Relaxed structures from a DFT study of O on C's site near the interface of SiO2 on the polar faces of 4H-SiC

They can include metastable forms and reference structures, such as a clean host or a free molecule. Learned potentials proposed many of the starting structures, and made any amorphous part.

A periodic cell (C181H16O127Si240), relaxed in HSE06:
564
Lattice="10.6704 11.089 0 -11.524 11.089 0 -0.8096 0.6209 25.9901" pbc="T T T"
C 4.08 4.615 0.496
C 3.65 15.7 0.527
C 3.194 7.601 0.63
C 2.758 18.695 0.64
C 0.989 5.285 0.735
C -4.925 6.844 0.723
C 6.205 6.819 0.651
C -2.8 9.011 0.719
C 8.292 9.011 0.696
C -3.535 12.109 0.74
C 7.553 12.122 0.744
C -6.573 12.706 0.654
C 4.525 12.687 0.698
C 0.567 16.366 0.732
C 1.901 2.367 0.769
C -1.068 3.039 0.807
C -1.89 6.054 0.833
C -5.773 9.799 0.793
C 5.327 9.797 0.783
C -8.764 10.545 0.77
C 2.344 10.535 0.806
C -0.648 11.18 0.792
C 10.439 11.189 0.775
C 1.483 13.443 0.79
C -1.482 14.115 0.801
C -4.461 14.946 0.762
C 6.62 14.958 0.809
C -2.309 17.129 0.796
C -0.226 19.362 0.81
C 0.227 8.275 0.86
Si 2.771 5.834 1.172
Si -7.88 13.972 1.235
Si 2.344 16.921 1.186
Si 4.929 8.041 1.274
Si -6.206 8.07 1.345
Si -4.042 10.305 1.284
Si 7.052 10.312 1.27
Si -4.905 13.24 1.349
Si 3.22 13.96 1.264
Si -5.755 16.188 1.265
Si 5.324 16.2 1.315
Si -3.639 18.38 1.324
Si 0.623 3.565 1.398
Si -2.344 4.305 1.412
Si -3.226 7.305 1.368
Si 1.95 8.798 1.406
Si -1.089 9.48 1.402
Si -7.047 11.027 1.369
Si 4.055 10.996 1.423
Si -10.051 11.737 1.389
Si 1.056 11.726 1.416
Si 6.186 13.242 1.384
Si 0.203 14.647 1.401
Si -2.761 15.384 1.386
Si -0.629 17.653 1.437
Si 1.484 19.892 1.352
Si -1.527 20.573 1.379
Si -0.199 6.569 1.466
Si -1.869 12.432 1.513
Si 9.221 12.44 1.51
C 2.765 5.826 3.123
C 4.978 7.976 3.11
C 2.341 16.916 3.135
C -3.207 7.306 3.25
C -6.208 8.06 3.228
C -4.047 10.294 3.2
C 7.051 10.3 3.189
C -7.051 11.024 3.246
C -4.911 13.215 3.234
C -7.891 13.973 3.162
C 3.211 13.959 3.186
C -5.761 16.154 3.164
C 5.313 16.186 3.214
C -3.601 18.375 3.205
C 1.491 19.883 3.238
C 0.631 3.598 3.274
C -2.348 4.345 3.284
C -0.196 6.561 3.32
C 1.984 8.786 3.312
C -1.071 9.504 3.281
C 4.056 10.961 3.32
C -10.045 11.747 3.266
C 1.062 11.736 3.296
C -1.905 12.459 3.345
C 9.186 12.466 3.344
C 6.178 13.217 3.269
C 0.21 14.681 3.277
C -2.766 15.423 3.258
C -0.623 17.643 3.288
C -1.511 20.598 3.259
Si 2.354 4.115 3.822
Si 4.487 6.286 3.77
Si 6.648 8.536 3.784
Si -4.495 8.559 3.845
Si -6.196 14.449 3.831
Si 1.929 15.201 3.834
Si -4.064 16.661 3.835
Si 4.033 17.419 3.834
Si 0.22 1.886 3.927
Si -0.637 4.835 3.907
Si -3.649 5.584 3.868
Si 1.528 7.069 3.88
Si -1.501 7.793 3.905
Si 3.784 9.137 3.933
Si -7.481 9.297 3.87
Si 0.649 10.006 3.914
Si -2.357 10.736 3.91
Si 8.736 10.738 3.9
Si -5.341 11.501 3.863
Si 5.747 11.488 3.89
Si 2.779 12.237 3.891
Si -8.33 12.258 3.857
Si -0.204 12.972 3.937
Si -3.212 13.705 3.89
Si 7.88 13.708 3.905
Si 4.894 14.461 3.862
Si -1.063 15.919 3.892
Si 1.087 18.149 3.855
Si -1.916 18.876 3.878
Si 0.201 21.106 3.881
C 2.343 4.135 5.732
C 4.468 6.289 5.671
C -4.507 8.562 5.743
C 6.644 8.553 5.68
C -6.206 14.453 5.731
C 1.908 15.242 5.743
C -4.074 16.676 5.726
C 4.03 17.432 5.737
C 1.071 18.17 5.748
C 0.199 1.899 5.799
C -0.645 4.858 5.784
C -3.653 5.593 5.757
C 1.533 7.135 5.78
C -1.515 7.809 5.786
C -7.49 9.304 5.763
C 0.542 10.064 5.801
C -2.4 10.762 5.788
C 8.714 10.754 5.778
C -5.361 11.501 5.754
C 5.683 11.466 5.787
C -8.343 12.264 5.757
C 2.719 12.34 5.785
C -0.243 13.003 5.807
C -3.231 13.719 5.768
C 7.861 13.711 5.783
C 4.884 14.472 5.761
C -1.081 15.942 5.769
C -1.923 18.892 5.759
C 0.192 21.122 5.773
Si 4.887 8.064 6.123
O 3.145 9.752 6.182
Si -5.785 16.183 6.336
Si -3.643 18.408 6.338
Si 0.645 3.631 6.384
Si -2.369 4.36 6.382
Si 2.782 5.854 6.376
Si -0.207 6.594 6.388
Si -3.235 7.325 6.372
Si -6.214 8.068 6.376
Si -1.136 9.543 6.416
Si -4.098 10.278 6.402
Si 7.005 10.258 6.39
Si -7.066 11.028 6.39
Si -10.044 11.76 6.402
Si 1.024 11.787 6.424
Si -1.958 12.489 6.391
Si 9.15 12.48 6.389
Si -4.941 13.22 6.373
Si 6.143 13.217 6.395
Si -7.909 13.985 6.379
Si 3.172 14.032 6.404
Si 0.208 14.73 6.386
Si -2.795 15.448 6.364
Si 5.305 16.203 6.371
Si 2.335 16.949 6.389
Si -0.636 17.67 6.367
Si 1.479 19.892 6.389
Si -1.517 20.619 6.392
Si 1.765 8.88 6.502
Si 3.951 11.17 6.504
C 4.838 8.113 8.131
C -3.243 7.339 8.246
C -2.799 15.453 8.241
C -5.807 16.211 8.217
C -0.645 17.679 8.242
C -3.672 18.432 8.212
C 0.642 3.635 8.259
C -2.37 4.363 8.256
C -5.376 5.121 8.252
C 2.757 5.852 8.269
C -0.221 6.591 8.259
C -6.217 8.072 8.27
C -9.196 8.806 8.278
C 1.851 8.812 8.344
C -1.11 9.544 8.3
C -4.097 10.288 8.292
C 7.005 10.284 8.277
C -7.07 11.028 8.285
C -10.05 11.766 8.29
C 1.037 11.776 8.31
C -1.958 12.488 8.261
C 9.144 12.485 8.258
C -4.95 13.223 8.255
C 6.146 13.225 8.273
C -7.915 13.982 8.277
C 3.179 14 8.304
C 0.211 14.729 8.263
C 2.326 16.945 8.286
C -1.519 20.63 8.275
C 4.019 11.08 8.352
Si -1.943 6.12 8.832
Si 6.13 6.865 8.817
Si -1.492 14.204 8.848
Si -4.54 14.96 8.822
Si 6.561 14.957 8.843
Si -2.373 17.213 8.812
Si -1.06 3.11 8.85
Si 1.05 5.355 8.91
Si -4.94 6.84 8.896
Si -7.916 7.578 8.92
Si 3.176 7.586 8.884
Si 0.159 8.305 8.942
Si -2.82 9.054 8.916
Si -5.799 9.793 8.925
Si 5.289 9.798 8.89
Si -8.772 10.531 8.914
Si -11.767 11.271 8.904
Si -0.681 11.276 8.921
Si -3.66 12.016 8.918
Si 7.44 12.011 8.915
Si -6.648 12.749 8.935
Si -9.617 13.497 8.921
Si 1.474 13.508 8.938
Si -7.495 15.707 8.903
Si 3.599 15.717 8.931
Si 0.618 16.447 8.913
Si -0.235 19.398 8.896
Si -3.236 20.141 8.889
Si 2.309 10.547 8.951
Si 4.452 12.782 8.983
C -1.051 3.101 10.709
C -1.944 6.128 10.678
C -1.479 14.191 10.707
C -4.551 14.949 10.671
C 6.549 14.946 10.691
C -2.373 17.22 10.658
C -5.381 17.941 10.734
C 1.044 5.353 10.817
C -4.94 6.84 10.79
C -7.913 7.578 10.823
C 3.185 7.582 10.798
C 0.172 8.302 10.817
C -2.816 9.054 10.806
C -5.798 9.793 10.827
C 5.295 9.792 10.803
C -8.778 10.533 10.801
C 2.312 10.54 10.825
C -11.773 11.282 10.793
C -0.68 11.284 10.809
C -3.656 12.022 10.826
C 7.442 12.02 10.823
C -9.623 13.507 10.824
C 1.472 13.512 10.841
C -7.495 15.707 10.807
C 3.603 15.712 10.834
C 0.616 16.442 10.82
C -0.241 19.393 10.784
C -3.237 20.144 10.781
C -6.653 12.748 10.862
C 4.445 12.762 10.895
Si -2.372 4.361 11.095
Si -2.802 15.454 11.081
Si -5.333 5.103 11.395
Si 2.759 5.856 11.438
Si -0.269 6.565 11.407
Si -3.225 7.307 11.394
Si 4.888 8.073 11.444
Si -9.21 8.809 11.416
Si 1.885 8.807 11.419
Si -1.101 9.554 11.41
Si -4.09 10.291 11.444
Si 7.007 10.286 11.425
Si -10.06 11.773 11.403
Si 1.031 11.779 11.421
Si -4.929 13.266 11.443
Si -5.764 16.2 11.36
Si -0.697 17.66 11.388
Si -3.66 18.399 11.359
Si -1.52 20.64 11.385
Si -1.518 1.432 11.451
Si 0.597 3.63 11.453
Si -6.205 8.07 11.467
Si -7.085 11.009 11.478
Si 4.014 11.01 11.482
Si -1.949 12.526 11.458
Si 6.175 13.265 11.461
Si -7.931 14.001 11.491
Si 3.163 14.008 11.517
Si 0.165 14.723 11.461
Si 2.327 16.945 11.458
C -2.365 4.344 12.818
C -2.795 15.436 12.804
C -5.716 16.184 13.242
C -5.287 5.089 13.272
C 2.777 5.869 13.343
C -0.294 6.536 13.303
C -3.205 7.275 13.286
C -9.23 8.805 13.29
C 1.869 8.803 13.292
C -1.093 9.568 13.274
C -4.088 10.29 13.33
C 7.008 10.287 13.313
C -10.057 11.775 13.259
C 1.038 11.778 13.274
C -0.725 17.629 13.287
C -3.639 18.367 13.256
C -1.518 20.654 13.253
C -1.523 1.459 13.425
C 0.556 3.633 13.404
C -6.187 8.064 13.406
C 4.909 8.064 13.386
C -7.087 10.99 13.4
C 4.012 10.989 13.404
C -1.953 12.552 13.434
C -4.913 13.278 13.372
C 6.189 13.276 13.388
C 0.125 14.726 13.413
C 2.346 16.958 13.361
C -7.95 14.021 13.451
C 3.145 14.023 13.473
Si -0.911 4.797 13.846
Si -3.466 5.442 13.794
Si -1.511 7.821 13.85
Si -1.345 15.893 13.837
Si -3.899 16.537 13.771
Si -1.944 18.91 13.826
Si -2.748 2.887 13.876
Si -6.552 6.307 13.923
Si 4.547 6.308 13.904
Si 1.415 7.078 13.891
Si 6.652 8.533 13.941
Si -10.491 10.055 13.877
Si 0.609 10.053 13.886
Si -2.38 10.785 13.935
Si 8.718 10.78 13.918
Si -3.181 13.983 13.866
Si -6.184 14.518 13.942
Si 0.979 18.171 13.891
Si 0.216 1.88 13.987
Si 2.239 4.207 14.03
Si -4.443 8.535 13.961
Si -7.553 9.224 14.031
Si 3.548 9.222 14.027
Si -5.365 11.531 13.962
Si 5.736 11.525 13.963
Si -8.373 12.247 13.955
Si 2.725 12.245 13.966
Si -0.214 12.973 13.999
Si 4.914 14.513 13.966
Si 1.806 15.297 14.047
C -2.383 4.411 15.134
C -2.823 15.512 15.12
H 1.262 7.145 15.339
H 0.814 18.242 15.338
O 4.788 6.172 15.532
O -1.567 7.95 15.479
O -10.439 10.223 15.521
O 0.663 10.219 15.53
O 8.721 10.513 15.547
O -2.004 19.032 15.456
O 0.418 1.665 15.647
O 1.985 4.497 15.645
O -6.312 6.171 15.55
O -4.114 8.568 15.591
O 6.978 8.563 15.571
O -7.783 8.948 15.648
O 3.325 8.942 15.644
O -2.375 10.52 15.565
O -5.467 11.549 15.578
O 5.637 11.534 15.579
O -8.583 12.127 15.585
O 2.517 12.121 15.595
O -6.016 14.734 15.571
O 5.08 14.728 15.594
O -0.008 12.753 15.658
O 1.549 15.585 15.662
Si -2.619 9.009 16.128
Si -3.052 20.091 16.11
H -2.399 4.45 16.219
Si -10.005 11.64 16.212
Si 1.093 11.637 16.221
H -2.843 15.555 16.205
Si -6.345 16.015 16.502
Si 4.749 16.014 16.519
H -0.71 1.773 17.079
Si 2.394 5.143 17.082
O 2.437 6.757 17.082
Si -8.031 8.255 17.109
Si 3.074 8.251 17.105
Si -5.312 11.844 17.143
Si 5.789 11.838 17.143
H -1.134 12.857 17.086
Si 1.962 16.236 17.095
O 2.003 17.85 17.085
O -4.083 12.87 17.331
O 7.018 12.864 17.329
O -7.65 15.668 17.386
O 3.441 15.671 17.401
O -5.261 16.375 17.638
O -4.839 5.287 17.655
O -2.355 8.947 17.694
O 4.455 12.549 17.739
O -6.647 12.551 17.742
O -2.784 20.029 17.676
O -6.575 8.196 17.793
O 4.529 8.19 17.789
O -9.882 11.498 17.812
O 1.214 11.494 17.82
O -1.084 1.555 17.942
O -5.038 10.41 17.854
O 6.062 10.406 17.86
O -1.515 12.636 17.944
O -9.025 9.106 18.061
O 2.08 9.102 18.056
O 1.501 4.594 18.313
O 1.076 15.69 18.333
Si -2.922 13.248 18.386
Si 8.175 13.245 18.387
O -2.396 3.778 18.516
O -2.812 14.87 18.508
Si -5.53 9.077 18.636
Si 5.571 9.071 18.636
O -2.164 6.48 18.714
O -2.58 17.569 18.706
Si -2.72 7.988 18.937
Si -9.623 10.33 18.934
Si 1.474 10.319 18.934
Si -3.14 19.077 18.926
O -4.33 8.077 19.042
O -4.75 19.163 19.041
Si -6.981 13.313 19.135
Si 4.116 13.306 19.134
Si -5.235 5.04 19.248
Si -5.655 16.134 19.233
O -8.542 13.7 19.263
O 2.554 13.692 19.259
O -6.053 14.583 19.398
O 5.041 14.576 19.406
Si -2.418 5.073 19.49
Si -2.835 16.163 19.483
Si 1.877 3.716 19.637
Si 1.457 14.799 19.646
H -6.284 5.936 19.723
O 0.067 10.009 19.653
H -6.703 17.033 19.706
O -0.358 21.117 19.66
O 7.753 12.539 19.781
O -3.347 12.552 19.784
O -6.239 9.571 19.985
O 4.855 9.559 19.984
O -3.893 5.229 20.134
O -4.314 16.321 20.12
O 0.52 3.016 20.174
O -8.587 10.672 20.154
O 2.506 10.659 20.157
O 0.099 14.102 20.182
O -2.475 19.686 20.25
O -2.059 8.595 20.264
O -6.571 12.268 20.286
O 4.524 12.255 20.281
O -1.747 15.94 20.648
O -1.327 4.85 20.652
Si -7.04 10.779 20.668
Si 4.054 10.768 20.666
Si -1.007 9.684 20.814
Si -1.43 20.771 20.816
O 2.432 4.659 20.861
O 2.023 15.727 20.877
Si -0.517 3.597 21.286
O -1.841 10.977 21.309
O 9.249 10.967 21.321
Si 8.251 12.245 21.282
Si -2.842 12.252 21.281
Si -0.94 14.689 21.29
O -1.55 2.452 21.733
O -1.976 13.548 21.739
O 1.056 6.693 21.76
O 0.665 17.775 21.766
O -0.24 9.005 22.069
O -0.658 20.079 22.063
Si 1.657 5.241 22.166
O -6.573 10.689 22.218
O 4.521 10.682 22.215
O -4.163 12.019 22.208
O 6.925 12.024 22.206
Si 1.25 16.317 22.18
O 0.417 4.212 22.478
O -0.005 15.303 22.483
Si 0.203 7.63 22.765
Si -0.207 18.707 22.76
Si -5.456 11.515 23.069
Si 5.63 11.518 23.067
O -1.112 6.786 23.232
O -1.518 17.849 23.215
O 2.54 5.484 23.499
O 2.13 16.548 23.518
O -6.271 12.64 23.863
O 4.804 12.632 23.865
O 1.163 7.92 24.04
O 0.739 18.994 24.048
O -2.255 4.458 24.137
O -2.654 15.517 24.123
O -7.405 14.766 24.224
O -1.33 2.026 24.34
O -6.009 5.974 24.338
O -7.144 8.169 24.293
O -4.403 8.223 24.315
O 3.952 8.157 24.273
O -4.908 10.623 24.287
O 6.18 10.633 24.288
O -1.722 13.092 24.342
O 3.718 14.762 24.283
O -6.434 17.054 24.273
O -4.82 19.323 24.259
O -2.797 21.461 24.348
O -8.704 10.098 24.353
O 2.417 10.105 24.369
O -2.362 10.355 24.369
O -11.084 11.242 24.35
O 0.029 11.207 24.382
O -8.878 12.65 24.378
O 2.213 12.654 24.42
Si -1.49 5.871 24.501
Si -1.897 16.935 24.483
Si -7.832 16.245 24.593
Si 3.269 16.238 24.633
Si -5.764 7.495 24.847
Si 5.35 7.482 24.788
Si -8.641 8.545 24.781
Si 2.46 8.545 24.774
Si 7.332 9.658 24.83
Si -7.43 13.275 24.762
Si 3.671 13.263 24.799
Si -3.762 9.653 24.854
Si -9.584 11.306 24.919
Si -1.436 11.601 24.921
Si 9.645 11.622 24.903
Si 1.526 11.297 24.953
Si -2.288 3.116 25.074
Si -2.688 14.18 25.068
O -0.082 5.656 25.315
O -0.494 16.729 25.311
O -2.515 6.761 25.393
O -4.033 13.194 25.355
O 7.029 13.232 25.362
O -2.94 17.823 25.355
H 1.003 2.999 25.666
H -6.611 10.43 25.69
H 4.471 10.479 25.683
H 0.594 14.065 25.686
H -5.232 15.544 25.659
H 5.837 15.559 25.705
H -1.054 19.94 25.706
H -0.57 8.857 25.754
